Calculated properties

DFT-r2SCAN predicts that a neutral H interstitial defect (H_i) in PtZn3 [Pm-3m, #221] (supercell size: 32 atoms) has a density of states within about 0.4 eV of the Fermi level of 0.243 states/eV per atom.